| compound | space group | theory | net spin moment [Bohr magnetons per atom] |
|---|---|---|---|
| indium sulfide (InS) | Cmce | r²SCAN+rVV10 | 0.00 |
| NaSH | P4/nmm | vdW-DF-cx | 0.00 |
| V3O2F13 | P-1 | r²SCAN+U+rVV10 | 0.00 |
| YScO4 | Cm | r²SCAN+rVV10 | 0.00 |
| Tl2Ca2O5 | C2/m | r²SCAN | 0.00 |
| iridium tungsten oxide (Ir2WO6) | P42/mnm | r²SCAN | 0.00 |
| MgAs2I2 | R-3m | rev-vdW-DF2 | 0.00 |
| Cu4GeO4 | P42/nmc | r²SCAN+U | 0.00 |